Relaxed structures from a DFT study of Mo substituting for Si at the (101) twin boundary in MnP-type NiSi

They can include metastable forms and reference structures, such as a clean host or a free molecule. Learned potentials proposed many of the starting structures, and made any amorphous part.

A bicrystal and its third vector (MoNi112Si111), relaxed in r2SCAN:
224
Lattice="6.6893 7.5588 -0.0023 -6.6893 7.5588 -0.002 -0.0007 -0.0076 26.6652" pbc="T T T"
Si -4.183 5.137 0.212
Si 2.509 5.131 0.208
Si -0.834 4.465 0.303
Ni -2.242 6.386 0.345
Ni 0.573 6.387 0.343
Ni 4.445 6.387 0.346
Si -0.84 12.024 0.3
Ni 0.567 13.947 0.344
Ni -2.636 4.14 1.7
Ni 0.967 4.14 1.699
Ni -2.64 11.698 1.699
Ni 0.959 11.699 1.699
Si 0.839 1.823 1.824
Ni -4.185 7.775 1.772
Ni 2.509 7.777 1.778
Si -2.515 9.379 1.818
Si 0.843 9.382 1.825
Si 4.175 9.382 1.821
Ni -0.834 7.818 1.904
Ni 5.85 7.819 1.909
Si -2.506 6.307 2.582
Si 0.835 6.306 2.584
Si 4.183 6.304 2.589
Si 0.828 13.864 2.584
Si -0.835 4.37 3.192
Si -0.837 11.928 3.197
Si 2.507 4.405 3.32
Si 2.506 11.963 3.31
Si -4.184 8.863 3.823
Si 2.509 8.861 3.832
Si -0.839 1.302 3.89
Si -0.835 8.864 3.88
Ni -2.504 2.869 4.025
Ni 0.828 2.866 4.027
Ni -2.505 10.427 4.022
Ni 0.833 10.425 4.028
Ni -4.182 6.61 4.13
Ni -0.838 6.575 4.135
Ni 2.507 6.611 4.138
Ni -0.837 14.134 4.142
Ni -2.515 8.214 5.443
Ni -0.839 4.36 5.497
Ni 2.504 4.37 5.548
Ni -5.847 8.212 5.458
Ni 0.838 8.213 5.46
Ni 4.176 8.207 5.455
Ni -0.835 11.929 5.505
Ni 2.509 11.918 5.536
Si -2.508 5.944 5.676
Si 0.826 5.951 5.685
Si 4.181 5.953 5.705
Si 0.841 13.509 5.686
Si -2.506 2.846 6.293
Si 0.83 2.859 6.299
Si -2.507 10.423 6.285
Si 0.833 10.418 6.3
Si -4.177 8.501 7.019
Si -0.842 8.495 7.014
Si 2.51 8.477 7.033
Si 5.85 8.472 7.03
Si -4.18 5.383 7.646
Si -0.838 5.377 7.633
Si -0.835 12.96 7.644
Si 2.504 5.409 7.657
Ni -5.836 6.983 7.811
Ni -2.509 6.981 7.769
Ni 0.817 6.983 7.808
Ni 4.18 6.971 7.84
Ni -0.845 3.118 7.868
Ni 2.517 3.143 7.864
Ni -0.848 10.699 7.859
Ni 2.515 10.68 7.869
Ni -2.508 4.712 9.191
Ni 0.837 4.769 9.189
Ni 4.18 4.77 9.212
Ni 0.831 12.327 9.188
Ni -4.139 8.501 9.284
Ni -0.88 8.501 9.284
Ni 2.5 8.468 9.296
Ni 5.86 8.467 9.297
Si 0.843 2.472 9.426
Si 0.826 10.03 9.425
Si 4.18 10.016 9.481
Si -2.51 10.1 9.519
Si -2.509 6.92 9.995
Si -5.765 6.984 10.085
Si 0.745 6.985 10.082
Si 4.18 6.956 10.144
Si -4.171 5.035 10.744
Si -0.848 5.036 10.745
Si 2.494 5.061 10.783
Si -0.824 12.621 10.779
Ni 0.802 3.512 11.405
Ni 0.865 11.071 11.404
Si -0.819 1.937 11.503
Ni -2.508 3.519 11.535
Si -4.174 9.549 11.509
Si -0.846 9.548 11.508
Si 2.488 9.498 11.5
Ni -4.016 7.218 11.633
Ni -1.002 7.218 11.634
Ni 2.437 7.226 11.571
Ni 5.923 7.224 11.572
Ni -2.509 11.213 11.568
Ni -0.621 4.906 12.99
Ni 2.068 4.932 13.004
Mo 4.178 6.228 13.034
Ni -0.397 12.493 13.001
Ni 2.29 12.465 12.986
Si -2.51 6.232 13.144
Si -5.777 6.851 13.076
Si 0.759 6.85 13.074
Si 4.179 9.95 13.506
Si -2.51 10.074 13.533
Si 0.796 3.025 13.619
Si 0.875 10.584 13.618
Ni -0.618 1.082 13.685
Ni 2.288 8.642 13.683
Ni -4.4 8.745 13.681
Ni -0.619 8.746 13.68
Ni -0.996 3.369 15.033
Ni 2.606 3.433 15.04
Ni 2.666 10.928 15.031
Ni -0.936 10.992 15.036
Si 2.477 5.761 15.131
Ni -2.509 7.327 15.146
Si -0.807 13.319 15.128
Si -4.151 5.695 15.16
Si -0.869 5.694 15.161
Ni 4.18 7.317 15.155
Ni -5.783 7.305 15.264
Ni 0.762 7.306 15.262
Si -0.824 1.221 15.933
Si -4.164 8.837 15.929
Si -0.857 8.838 15.928
Si 2.494 8.779 15.931
Si 0.815 3.181 16.531
Si 0.854 10.74 16.531
Si -2.509 10.729 16.641
Si -2.509 3.124 16.669
Si -2.51 6.249 17.195
Si 0.819 6.248 17.223
Si 4.18 6.232 17.21
Si 0.85 13.807 17.222
Ni -0.817 12.253 17.348
Ni -0.837 4.672 17.372
Ni 2.487 4.695 17.351
Ni 2.507 12.232 17.37
Ni 0.844 0.975 17.477
Ni -2.509 8.511 17.478
Ni 0.822 8.534 17.476
Ni 4.181 8.476 17.473
Ni 0.831 3.186 18.84
Ni -4.179 6.902 18.803
Ni -0.842 6.899 18.806
Ni 2.5 6.894 18.798
Ni 5.858 6.891 18.802
Ni 0.837 10.745 18.84
Ni -2.51 3.183 18.887
Ni -2.51 10.749 18.878
Si -0.835 1.591 19.032
Si -4.184 9.167 19.022
Si -0.837 9.161 19.034
Si 2.504 9.157 19.016
Si -0.837 4.689 19.642
Si 2.501 4.692 19.629
Si -0.832 12.245 19.63
Si 2.506 12.255 19.636
Si -5.856 6.624 20.375
Si -2.507 6.619 20.375
Si 0.829 6.623 20.372
Si 4.182 6.62 20.366
Si 0.832 2.159 20.976
Si -2.509 9.714 20.985
Si 0.833 9.718 20.975
Si 4.18 9.708 20.984
Ni -4.181 8.129 21.123
Ni 2.505 8.128 21.123
Ni -2.515 4.417 21.215
Ni 0.837 4.42 21.207
Ni -0.839 8.129 21.164
Ni 5.853 8.129 21.166
Ni -2.515 11.977 21.204
Ni 0.842 11.978 21.207
Ni -0.839 2.78 22.529
Ni -0.837 10.339 22.526
Ni -4.185 10.375 22.531
Ni 2.506 10.375 22.532
Ni -5.859 6.629 22.643
Ni -2.506 6.629 22.643
Ni 0.827 6.63 22.64
Ni 4.184 6.63 22.636
Si -4.183 5.067 22.842
Si -0.838 5.067 22.785
Si 2.507 5.067 22.833
Si -0.838 12.625 22.776
Si 2.506 8.168 23.349
Si -4.184 8.167 23.35
Si -0.837 8.133 23.471
Si 5.851 8.133 23.471
Si 0.83 2.508 24.081
Si -2.507 10.069 24.08
Si 0.83 10.068 24.082
Si 4.182 10.071 24.082
Ni -0.835 4.023 24.761
Si -2.516 5.584 24.846
Si 0.842 5.587 24.842
Si 4.174 5.587 24.843
Ni -0.838 11.583 24.756
Si 0.838 13.146 24.843
Ni 2.507 3.981 24.887
Ni 2.504 11.539 24.892
Ni -5.73 7.903 24.965
Ni -2.638 7.903 24.964
Ni 0.965 7.904 24.967
Ni 4.049 7.905 24.967
Ni -2.246 2.594 26.322
Ni 0.57 2.592 26.322
Ni -2.243 10.151 26.32
Ni 0.566 10.151 26.323
Si -0.837 8.228 26.361
Si 5.849 8.231 26.366
Si -4.182 8.898 26.453
Si 2.506 8.901 26.458
